Calculated properties

| formula | symmetry | functional | F_vib including zero-point energy at 50 K [meV per atom] | F_vib including zero-point energy at 100 K [meV per atom] | F_vib including zero-point energy at 200 K [meV per atom] | F_vib including zero-point energy at 298 K [meV per atom] | F_vib including zero-point energy at 600 K [meV per atom] | F_vib including zero-point energy at 1000 K [meV per atom] |
|---|---|---|---|---|---|---|---|---|
| orthorhombic sodium triniobate (NaNb3O8) | Ibam | r2SCAN | 70 | 68 | 60 | 44 | -39 | -204 |
| Rb2MnSe2 | Ibam | r2SCAN+rVV10 | 19 | 11 | -18 | -59 | -230 | -516 |
| triclinic RhPtF6 | P-1 | r2SCAN | 56 | 54 | 42 | 23 | -75 | -262 |
| rhombohedral BaY3B4O12 | R32 | r2SCAN | 86 | 84 | 74 | 57 | -27 | -191 |
| orthorhombic MgBaS2 | Pmmn | r2SCAN+rVV10 | 35 | 31 | 13 | -15 | -144 | -373 |
| Ag3Mg4F12 | Im-3 | r2SCAN | 48 | 45 | 32 | 10 | -98 | -298 |
| monoclinic Mg2Sr2Sb3 | C2/m | r2SCAN+rVV10 | 24 | 18 | -6 | -42 | -195 | -458 |
| C6H12N6O10Zn | P-1 | r2SCAN+rVV10 | 185 | 183 | 177 | 166 | 109 | -7 |
| Ga2Se3 | I41md | r2SCAN+rVV10 | 29 | 23 | 1 | -33 | -178 | -430 |
| lanarkite-type Pb2O5Se | - | r2SCAN | 56 | 51 | 33 | 6 | -113 | -327 |
| scheelite-type samarium arsenate | - | r2SCAN | 73 | 71 | 63 | 47 | -36 | -201 |
| tetragonal Ni2K3F7 | I4/mmm | r2SCAN+U | 42 | 39 | 25 | 1 | -113 | -323 |
| rhombohedral RuCoF6 | R-3 | r2SCAN+U | 55 | 53 | 41 | 21 | -78 | -267 |
| orthorhombic pentalithium aluminate (Li5AlO4) | Pmmn | r2SCAN | 82 | 82 | 78 | 68 | 4 | -135 |
| Na3FeS3 | P21/c | r2SCAN | 33 | 30 | 11 | -17 | -148 | -380 |
| monoclinic Y2CaTe2Se2 | P2/m | r2SCAN+rVV10 | 23 | 18 | -6 | -41 | -194 | -456 |